Within rev-vdW-DF2, the reaction N2H4* → 2 NH2* on Ru(0001) precovered with 5.9 O per nm² (1.02 nm² cell) (remark: this method missed its lab check on clean surfaces' barriers; any barrier to entering the layer is left out) is found to have an apparent activation energy relative to the gas-phase reactant of -1.46 eV.